Calculated properties

We ran r2SCAN on Mg3 Mn1 Pd6 (P2₁/m, no. 11) and found that its N(EF) is 0.28 per eV per atom. We ran r2SCAN on Y3ScP4 (P2/c) and found that its intraband plasma frequency is 1.80 eV, its root-mean-square Fermi velocity is 5.78 ×10⁵ m/s, its ρ0 × λ is 91.7 ×10⁻¹⁶ Ω m², its lowest Drude plasma frequency is 1.72 eV, its largest intraband plasma frequency is 1.93 eV and its ρ0λ along the best axis is 81.1 ×10⁻¹⁶ Ω m².